{"compound": "Sc4Rh2CuZn", "space_group": "R-3m", "system": "(10-10) surface, 5.3 Å film", "method": "DFT-r2SCAN", "calculated band gap [eV]": 0.0}